At the r2SCAN+rVV10 level, BaCa2CdBr8 (P2/m) shows a V/N of 33.6 Å³ per atom.

At the r2SCAN+rVV10 level, K3Sr3AlP4 (#186) shows a V/N of 28.5 Å³ per atom.

According to DFT (r2SCAN), SrNpO2(SeO3)2 (#2) has a V/N of 16.4 Å³ per atom.

At the r2SCAN+U level, Mg30TiVO32 (#123) shows a V/N of 9.4 Å³ per atom.

According to DFT (r2SCAN), LiLu2Ir (#225) has a V/N of 19.3 Å³ per atom.

According to r2SCAN+rVV10, Y4Bi3P (Cmmm) has a V/N of 28.9 Å³ per atom.

According to r2SCAN+rVV10, Cs3RbAg2P2 (#6) has a V/N of 33.0 Å³ per atom.

According to DFT (r2SCAN), Rb3Y(BO3)2 (#164) has a V/N of 16.1 Å³ per atom.

According to DFT (r2SCAN), Ta4Nb3Ni6 (#166) has a V/N of 14.3 Å³ per atom.

According to DFT (r2SCAN), ZnAl2SeS3 (#1) has a V/N of 21.7 Å³ per atom.

According to DFT (r2SCAN), MgNiBi (#129) has a V/N of 19.7 Å³ per atom.

According to DFT (r2SCAN), Ce2PuO6 (P-3m1) has a V/N of 13.3 Å³ per atom.

At the DFT (r2SCAN) level, Ta2Ru3 (#139) shows a V/N of 15.6 Å³ per atom.

According to r2SCAN+rVV10, Cs2OsBr6 (#225) has a V/N of 32.9 Å³ per atom.

At the DFT (r2SCAN) level, Tb2CoGe2 (C2/m) shows a V/N of 19.9 Å³ per atom.

According to DFT (r2SCAN), ZrTi3Ge2 (#107) has a V/N of 17.4 Å³ per atom.